| Crystal | Symmetry | Functional | Remark | Result |
|---|---|---|---|---|
| Al2B4N3P3 | Cm | PBE+D3(BJ) | - | volume 12.7 A^3/atom |
| RbZr2PCl6 | P4/mmm | DFT-PBE | doubtful: it includes the strain energy of another functional's geometry | enthalpy of formation -1.02 eV per atom |